First-principles data

r2SCAN+D3(BJ)-ATM run on CaZrTeO6 in P312, H substituting for O, 1 in 18 finished: M_tot per cell = 1 Bohr magnetons, largest single-site spin moment (m_max) = 0.145 Bohr magnetons
r2SCAN run on Na₂HgSe₂ in I4/mmm finished: cell length a = 4.234 Å, c-axis lattice parameter = 16.36 Å
HSE06 run on Pd₂SeS₃ in Pc, 2D form, 3-layer stack finished: ionization energy = 5.56 eV
mTASK run on SiBiTe3, sheet finished: electron affinity = 3.17 eV
HSE06+D3(BJ) run on Nb₂W₂S₇Se in P1 finished: density of states within about 0.4 eV of the Fermi energy = 0.332 states/eV per atom
r2SCAN+SOC run on Ta₅W in Cmmm finished: average volume per atom = 17.6 Å3/atom
DD-PBE0 run on Na₂PbMnCl₆ in R3, S(Cl) center (site 1 of 2), 1 in every 24 substituted finished: calculated maximum bandgap in the neighbourhood of the Fermi energy = 2.591 eV, calculated occupied-unoccupied gap = 2.107 eV, M_tot per cell = 19 Bohr magnetons, largest single-site spin moment (m_max) = 4.584 Bohr magnetons
OFR2 run on lanthanum orthoantimonate in I4₁/a, (001)-oriented surface, 11.6 Å slab (remark: doubtful: it includes the strain energy of another functional's geometry) finished: surface energy σ = 0.90 J/m2
MACE-MPA-0 (machine-learned potential) run on HfSn₃O₈ in Immm, V(O)⁰ center (site 1 of 3), 24-atom cell, chemical potentials of the pure elements finished: formation enthalpy = 4.39 eV
HSE06 run on dihafnium sulfide in P6₃/mmc, (112̄0)-oriented surface, 10.0 Å slab finished: WF = 3.31 eV
r2SCAN run on Zr₄AuC₂As in P6̄m2, Mo(Zr) center (site 2 of 2), 1 in every 16 substituted finished: density of states within about 0.4 eV of the Fermi energy = 0.490 states/eV per atom
r2SCAN+D3(BJ) run on NbW₃S₇Se in P3m1, Br(S) center (site 6 of 7), 1 in every 21 substituted finished: cell length a = 3.229 Å, c-axis lattice parameter = 24.63 Å, average distance from the dopant site to its 3 nearest neighbors = 2.633 Å, volumetric strain based on volume per atom = -0.066 %
HSE06 run on Mn2CoNi3Au2N in Fmm2 finished: magnetic moment per atom = 1.39 μ_B/atom
HSE12 run on RhPtCu₂ in R3m, (112̄0)-oriented surface, 5.3 Å slab finished: calculated electronic band gap = 0.00 eV
PBEsol run on Fe₄Al₃Si in P4/mmm, (110)-oriented surface, 7.9 Å slab finished: magnetic moment per atom = 0.54 μ_B/atom
r2SCAN run on Cd₄HgS₃Te₂ in Cm, V(Cd)⁰ center (next to 3 S and 1 Te), 30-atom cell, chemical potentials of the pure elements finished: formation enthalpy = 3.44 eV